Q: What does r2SCAN meta-GGA give for intermetallic Co7Au (No. 225)?
A: The mass per unit volume is 10.76 g cm⁻³, the ⟨d_NN⟩ is 2.552 angstrom, the lattice parameter along the a axis is 7.219 angstrom and the average of the 12 shortest interatomic distances from the Au site is 2.552 angstrom.

Task: estimate the r2SCAN meta-GGA result for Sr4ZnCuO6 (strontium zinc copper oxide) (No. 12).
Answer: mass per unit volume 5.415 g cm⁻³, ⟨d_NN⟩ 2.146 angstrom, lattice parameter along the a axis 5.276 angstrom, cell parameter along the b axis 12.78 angstrom, c-axis lattice parameter 5.275 angstrom and lattice angle β of the conventional cell 97.25 deg

Q: What does DFT (PBEsol) give for Cs2NaNbSe4 (cesium sodium niobium selenide) (No. 121)?
A: The mass per unit volume is 4.285 g cm⁻³, the ⟨d_NN⟩ is 2.757 angstrom, the lattice parameter along the a axis is 8.581 angstrom, the c-axis lattice parameter is 7.344 angstrom and the average of the 14 shortest interatomic distances from the Cs site is 3.881 angstrom.

Task: estimate the r2SCAN meta-GGA result for LuScTi2O7 (lutetium scandium titanium oxide) (No. 5).
Answer: mass per unit volume 4.745 g cm⁻³, ⟨d_NN⟩ 1.883 angstrom, lattice parameter along the a axis 6.479 angstrom, cell parameter along the b axis 9.051 angstrom, c-axis lattice parameter 5.190 angstrom and lattice angle β of the conventional cell 100.4 deg

Q: What does r2SCAN meta-GGA give for intermetallic Ag2Zn3 (No. 164)?
A: The mass per unit volume is 7.932 g cm⁻³, the ⟨d_NN⟩ is 2.581 angstrom, the lattice parameter along the a axis is 4.334 angstrom, the c-axis lattice parameter is 5.299 angstrom and the average of the 11 shortest interatomic distances from the Ag site is 2.756 angstrom.

In experiments on unstrained ZnO (zincite, P63mc), the density is 5.68 g/cm³ (from specific gravity).
Q: What does r2SCAN meta-GGA give for zinc-blende ZnO (+3% uniaxial strain along [001])?
A: The mass per unit volume is 5.671 g cm⁻³, the ⟨d_NN⟩ is 1.979 angstrom, the minimum distance from O to its nearest neighbors is 1.979 angstrom, the maximum first-shell bond length around oxygen is 1.979 angstrom and the average Poisson strain is -1.334 %.

Q: What does r2SCAN meta-GGA give for Si7C (No. 25)?
A: The mass per unit volume is 2.504 g cm⁻³, the ⟨d_NN⟩ is 2.138 angstrom, the lattice parameter along the a axis is 3.635 angstrom, the cell parameter along the b axis is 7.357 angstrom, the c-axis lattice parameter is 5.173 angstrom and the d_avg (Si site to first-shell neighbours) is 2.266 angstrom.

Task: estimate the r2SCAN meta-GGA result for SrNiGe (strontium nickel germanide) (No. 129).
Answer: mass per unit volume 5.535 g cm⁻³, ⟨d_NN⟩ 2.653 angstrom, lattice parameter along the a axis 4.250 angstrom, c-axis lattice parameter 7.274 angstrom and average of the 10 shortest interatomic distances from the Sr site 3.258 angstrom

Q: What does r2SCAN meta-GGA give for intermetallic CdAuSn (No. 216)?
A: The mass per unit volume is 10.11 g cm⁻³, the ⟨d_NN⟩ is 2.837 angstrom, the lattice parameter along the a axis is 6.552 angstrom and the average of the 4 shortest interatomic distances from the Cd site is 2.837 angstrom.

Task: estimate the r2SCAN meta-GGA result for K5AgO2Te (No. 123).
Answer: mass per unit volume 2.858 g cm⁻³, ⟨d_NN⟩ 2.563 angstrom, lattice parameter along the a axis 5.369 angstrom, c-axis lattice parameter 9.330 angstrom and avg. distance from K to its 2 NNs 2.689 angstrom

In experiments on Mn3Ir (L12 (AuCu3 type), Pm-3m), the density is 11070 kg/m³.
Task: estimate the r2SCAN meta-GGA result for intermetallic Mn3Ir (No. 223) (remark: not the ground state).
Answer: mass per unit volume 9.882 g cm⁻³, ⟨d_NN⟩ 2.539 angstrom, lattice parameter along the a axis 4.932 angstrom and average of the 14 shortest interatomic distances from the Mn site 2.866 angstrom

Task: estimate the r2SCAN meta-GGA result for In6P5As (P-4m2).
Answer: mass per unit volume 4.853 g cm⁻³, ⟨d_NN⟩ 2.567 angstrom, lattice parameter along the a axis 4.202 angstrom, c-axis lattice parameter 17.80 angstrom and average of the 4 shortest interatomic distances from the In site 2.572 angstrom